With r2SCAN, we obtain for an O atom (bonded to 1 In and 2 Ga; 1.97 Å from the defect) at an O vacancy (charge +2; the missing O was bonded to 3 Ga; nearest metals Ga at 2.1 Å, Ga at 2.3 Å, Ga at 2.7 Å, Ga at 2.7 Å and Ga at 3.8 Å) in amorphous ternary oxide containing indium and gallium in a mole ratio of 1 to 5 (remark: not checked against measurements; a learned potential made the glass; without the cell's charged background, about 0.2 eV higher per unit of positive charge; with the core hole its sign may differ) an initial-state contribution to the O 1s binding energy shift from the average over O atoms in the defect-free film of 0.41 eV and a defect-induced initial-state shift in the O 1s binding energy of the same atom of 0.79 eV. With r2SCAN, we obtain for an O atom (bonded to 3 In and 1 Zn; 3.53 Å from the defect) at an O vacancy (charge 0; the missing O was bonded to 3 In and 1 Zn; nearest metals In at 1.6 Å, In at 2.1 Å, In at 2.4 Å, Zn at 2.7 Å and In at 3.7 Å) in amorphous ternary oxide containing indium and zinc in a mole ratio of 2 to 1 (remark: not checked against measurements; a learned potential made the glass; it may ionize in a larger cell; with the core hole its sign may differ) an initial-state contribution to the O 1s binding energy shift from the average over O atoms in the defect-free film of 0.05 eV and a defect-induced initial-state shift in the O 1s binding energy of the same atom of -0.10 eV. With r2SCAN, we obtain for an O atom (bonded to 2 In and 2 Zn; 2.75 Å from the defect) at an O vacancy holding one H (charge -1; as H on metal; the missing O was bonded to 3 In and 1 Zn; nearest metals In at 1.6 Å, In at 2.0 Å, Zn at 2.3 Å, In at 2.7 Å and In at 3.6 Å) in amorphous ternary oxide containing indium and zinc in a mole ratio of 1 to 3 (remark: not checked against measurements; a learned potential made the glass; it may ionize in a larger cell; metals trap two of the electrons, and in HSE06 such forms are almost never as stable as charge +1; without the cell's charged background, about 0.2 eV higher per unit of positive charge; with the core hole its sign may differ) an initial-state contribution to the O 1s binding energy shift from the average over O atoms in the defect-free film of -0.06 eV and a defect-induced initial-state shift in the O 1s binding energy of the same atom of -0.11 eV. Calculations on an O atom (of a hydroxyl; neighbours Ga at 1.90 Å (which has 5 O), Ga at 2.04 Å (6 O); H at 1.000 Å; 1.0 Å from the defect) at interstitial H (charge -1; as a hydroxyl; nearest metals Ga at 2.4 Å, Ga at 2.4 Å, Ga at 2.6 Å, Ga at 2.6 Å and Ga at 2.6 Å) in Ga2O3 with an amorphous structure with r2SCAN (remark: not checked against measurements; a learned potential made the glass; metals trap two of the electrons; includes a lasting rearrangement of the glass; without the cell's charged background, about 0.2 eV higher per unit of positive charge; with the core hole its sign may differ) yield an initial-state contribution to the O 1s binding energy shift from the average over O atoms in the defect-free film of -0.04 eV and a defect-induced initial-state shift in the O 1s binding energy of the same atom of 0.66 eV. Calculations on an O atom (bonded to 2 Ga and 1 Zn; 3.86 Å from the defect) at an O vacancy holding two H (charge +2; as one H on metal and a hydroxyl; the missing O was bonded to 2 Ga and 1 Zn; nearest metals Ga at 1.7 Å, Zn at 2.0 Å, Ga at 2.5 Å, Zn at 2.9 Å and Ga at 3.1 Å) in amorphous Ga-Zn oxide (Ga:Zn = 2:1) with r2SCAN (remark: not checked against measurements; a learned potential made the glass; includes a lasting rearrangement of the glass; without the cell's charged background, about 0.2 eV higher per unit of positive charge; with the core hole its sign may differ) yield an initial-state contribution to the O 1s binding energy shift from the average over O atoms in the defect-free film of -0.12 eV and a defect-induced initial-state shift in the O 1s binding energy of the same atom of 0.15 eV. With r2SCAN, we obtain for an O atom (neighbours Ga at 1.88 Å (which has 4 O), Zn at 1.99 Å (4 O), Zn at 2.01 Å (4 O), Zn at 2.02 Å (4 O); 2.99 Å from the defect) at an O vacancy holding one H (charge +1; as H on metal; the missing O was bonded to 2 Ga and 1 Zn; nearest metals Ga at 1.8 Å, Zn at 2.2 Å, Ga at 2.9 Å, Zn at 3.1 Å and Zn at 3.2 Å) in amorphous InGaZnO_x (In/Ga/Zn molar ratio 1/1/2) (remark: not checked against measurements; a learned potential made the glass; includes a lasting rearrangement of the glass; without the cell's charged background, about 0.2 eV higher per unit of positive charge; with the core hole its sign may differ) an initial-state contribution to the O 1s binding energy shift from the average over O atoms in the defect-free film of 1.00 eV and a defect-induced initial-state shift in the O 1s binding energy of the same atom of 0.43 eV. Calculations on an O atom (bonded to 1 In and 2 Ga; 3.35 Å from the defect) at an O vacancy (charge 0; the missing O was bonded to 2 In and 1 Ga; nearest metals Ga at 1.7 Å, In at 1.9 Å, In at 2.4 Å, In at 3.0 Å and Ga at 3.1 Å) in amorphous ternary oxide containing indium and gallium in a mole ratio of 2 to 1 with r2SCAN (remark: not checked against measurements; a learned potential made the glass; with the core hole its sign may differ) yield an initial-state contribution to the O 1s binding energy shift from the average over O atoms in the defect-free film of 0.40 eV and a defect-induced initial-state shift in the O 1s binding energy of the same atom of -0.25 eV. With r2SCAN, we obtain for an O atom (neighbours In at 2.08 Å (which has 5 O), In at 2.12 Å (5 O), In at 2.15 Å (6 O); 3.88 Å from the defect) at an O vacancy (charge 0; the missing O was bonded to 3 In; nearest metals In at 1.6 Å, In at 1.7 Å, In at 2.0 Å and In at 3.8 Å) in amorphous ternary oxide containing indium and zinc in a mole ratio of 5 to 1 (remark: not checked against measurements; a learned potential made the glass; with the core hole its sign may differ) an initial-state contribution to the O 1s binding energy shift from the average over O atoms in the defect-free film of -0.71 eV and a defect-induced initial-state shift in the O 1s binding energy of the same atom of -0.73 eV.